O-covered fcc Cu(110), 12.9 O atoms nm⁻², random deposition followed by annealing, ensemble average over 2 supercells, each 108 Å² in surface area / r2SCAN + Boltzmann transport (remark: this method missed its lab check; some of the deposited atoms didn't stay; a lower electronic state was found but not used) / diffuseness 1 - p of electron scattering (share of drift momentum lost, 0 if specular): 0.590 / added resistivity times thickness per surface of a thick film (averaged over current directions): 7.76 μΩ cm nm / added resistivity times thickness per surface of a thick film (current along [1-10]): 7.53 μΩ cm nm / added resistivity times thickness per surface of a thick film (current along [001]): 8.00 μΩ cm nm